First-principles data

vacuum-separated ZrO2 (110) slab containing 8 cation planes and constructed from the non-centrosymmetric orthorhombic structure (space group Pca2_1), P ∥ c, 1 NH3(ads) per face, 37 Å² cell by one-shot HSE06 on r2SCAN+rVV10 orbitals and geometries (remark: this method missed its lab check; sensitive to the arrangement of H; the k-mesh can miss a band edge) → mean bulk-based ionization potential (IP) of the top and bottom surfaces 6.86 eV
a free-standing (110) film of 6 cation layers cut from tetragonal (P42/nmc) Hf0.5Zr0.5O2, indexed on a 3.6 × 3.6 × 5.2 Å cell, Hf and Zr in alternate planes, in-plane lattice relaxed, with areas as cut, bare by HSE06 on r2SCAN+rVV10 geometries (remark: not checked against measurements; the k-mesh can miss a band edge) → mean IE of the two faces 8.39 eV, mean of the top- and bottom-surface EAs 3.33 eV, calculated energy gap (counting any surface states) 5.1 eV
vacuum-separated HfO2 (011) slab containing 8 cation planes and constructed from the non-centrosymmetric orthorhombic structure (space group Pca2_1), P ∥ c, 2 H2O(ads) per face, 37 Å² cell by one-shot HSE06 on r2SCAN+rVV10 orbitals and geometries (remark: this method missed its lab check; sensitive to the arrangement of H; the k-mesh can miss a band edge) → ionisation energy from the bulk band edge (polarisation's positive face) 5.45 eV, ionisation energy from the bulk band edge (polarisation's negative face) 7.88 eV